{"formula": "delafossite CuAlO2", "sg": "R-3m", "case": "temperature: 300, bands: hse06, carriers: holes, doping: 19", "xc": "phonons at Γ and the response to a field (r2SCAN)", "ε_static as supplied to AMSET": 9.0, "ħω_po [meV]": 81}
{"formula": "Ru2AlSi", "sg": "Fm-3m", "xc": "DFT (r2SCAN)", "lowest principal value of ρe-ph at room temperature from the r2SCAN functional [μΩ-cm]": 5.66, "r2SCAN electrical resistivity anisotropy ratio (max/min)": 1, "r2SCAN electron-phonon resistivity at 77 K in the Ziman approximation [μΩ-cm]": 0.58, "temperature coefficient of the phonon-limited resistivity at room temperature in r2SCAN [% per K]": 0.39, "τ_Drude (300 K, r2SCAN) [fs]": 19.0, "intraband plasma energy at the r2SCAN level [eV]": 6.75}
{"formula": "Y2PdAg", "sg": "Fm-3m", "case": "wavelength: 633, thickness: 10", "xc": "DFT (PBEsol)", "minimum plasma energy over polarizations [eV]": 5.40, "second-highest principal plasma energy divided by the highest": 1, "power reflection coefficient at 633 nm [%]": 50, "−ε′/ε″ (633 nm)": 0.35, "CIE 1976 lightness (L*)": 72, "CIE a*": 0.00}
{"formula": "CrSiTe3", "sg": "R-3", "xc": "r2SCAN+rVV10", "density ρ [g/cc]": 5.51, "ΔE vs. competing phases [meV per atom]": -62, "crystal binding energy relative to isolated atoms [eV per atom]": 3.54, "measured": "density = 5.621 g/cm³ (hexagonal, calculated from X-ray cell)"}
{"formula": "β-BaCu2S2", "xc": "DFT (PBE)", "effective mass of electrons [m_e]": 0.31}
{"formula": "KIO3", "sg": "Pc", "xc": "DFT (r2SCAN)", "density ρ [g/cc]": 4.00, "measured": "KIO3 (monoclinic): density = 3.93 g/cm³ (305 K)"}
{"formula": "Na2PdS2", "sg": "C2/m", "xc": "r2SCAN+rVV10", "density ρ [g/cc]": 3.57, "crystal binding energy relative to isolated atoms [eV per atom]": 3.55}
{"formula": "SrMnBr4", "sg": "P2/m", "xc": "r2SCAN+U+rVV10", "effective mass of electrons [m_e]": 0.71}
{"formula": "LuIrAl", "sg": "Pnma", "xc": "DFT (r2SCAN)", "width of the energy window where the principal components of Re ε differ in sign [eV]": 0.00, "chroma in the L*a*b* color space": 9, "CIE 1976 lightness (L*)": 75, "CIE a*": 8, "CIELAB b*": -3, "minimum plasma energy over polarizations [eV]": 2.33}
{"formula": "KSbO2", "sg": "C2/c", "xc": "r2SCAN, of the electrons alone, at long wavelengths", "refractive index (RI)": 1.882, "Δn": 0.257}
{"formula": "InNb2CS2", "sg": "P-3m1", "xc": "DFT (r2SCAN)", "Fermi velocity (RMS average) [10⁵ m/s]": 6.68, "mean in-plane plasma energy ħω_p from r²SCAN [eV]": 5.97}
{"formula": "Ba2Ag2Te3", "sg": "R-3m", "xc": "r2SCAN+rVV10", "effective mass of electrons [m_e]": 0.53}
{"formula": "Nb2Zn3Ga3", "sg": "R-3m", "xc": "DFT (PBEsol)", "intrinsic resistivity at 300 K [μΩ-cm]": 13.7}
{"formula": "ScCoSn", "sg": "Pnma", "xc": "DFT (r2SCAN)", "net magnetization [μB/atom]": 0.00}
{"formula": "KC3", "sg": "P-3m1", "xc": "DFT (r2SCAN)", "density ρ [g/cc]": 1.67, "ΔE vs. competing phases [meV per atom]": 7, "crystal binding energy relative to isolated atoms [eV per atom]": 5.96, "total density of states (TDOS) at EF [per eV per atom]": 0.36}
{"formula": "Ba2PoO4", "sg": "I4/mmm", "xc": "r2SCAN+rVV10", "ΔHf [eV per atom]": -2.26}